Compound & Symmetry & Case & Method & Remark & Result \\
\hline
ZrSiC$_{2}$ & P3m1 & - & DFT-PBEsol & - & mean atomic volume 13.2 A^3/atom \\
ScInSi2O7 & C2 & - & DFT-PBEsol & - & computed electronic band gap 3.65 eV \\
Fe$_{2}$SSe & P2$_{1}$/m & - & DFT-PBE & - & shortest Fe–neighbor distance in the first coordination shell 2.260 Å; largest Fe–ligand distance in the first coordination shell 2.789 Å \\
PbSnCl$_{4}$ & C2/m & - & DFT (LDA) & - & computed lowest direct bandgap 2.550 eV \\
Ho$_{2}$Mn$_{3}$Sb$_{3}$O$_{14}$ & C2/m & - & PBE+U & 4f levels left out & computed E$_{CBM}$ − E$_{VBM}$ over the mesh k-points only (may exceed the true E$_{g}$, taken as 0 if below 0.1 eV) 0.98 eV \\
Zr$_{3}$Si$_{3}$N$_{8}$ & R$\bar{3}$m & - & DFT-PBE & doubtful & E$_{form}$ -0.91 eV/atom \\
YLuO$_{3}$ & R32 & +1% biaxial strain in the (11-20) plane & DFT-PBE & - & cell length a 5.777 Å; length of lattice vector c 15.26 Å; crystallographic density D$_{x}$ 7.112 g cm⁻³; average nearest-neighbor distance 2.226 Å; shortest O–neighbor distance in the first coordination shell 2.214 Å; largest O–ligand distance in the first coordination shell 2.387 Å \\
cesium hexafluorobromate & R$\bar{3}$ & -1.5% uniaxial strain along [0001] & DFT-PBEsol & - & mean strain normal to the load axis 0.410 % \\